First-principles data

transition-state theory on optB88-vdW//r²SCAN+rVV10 (no better than guessing on published processes) predicts that the initial uptake of tetrakis(dimethylamido)hafnium after the inhibitor butylamine (100 Pa; a full layer wherever it stays) on bare Ru(0001) versus amorphous HfO2 with 6.7 OH per nm² (precursor at 10 Pa) (remark: r2SCAN+rVV10 missed its lab check on sticking probabilities; first steps on ideal surfaces, not a film's selectivity; one patch of a glass that a learned potential made; this approach missed its lab check on selectivity; uptake on Ru(0001) may be too high) has a log10 of the ratio of the uptake rate on Ru(0001) to that on HfO2 at 150 °C of -8.4.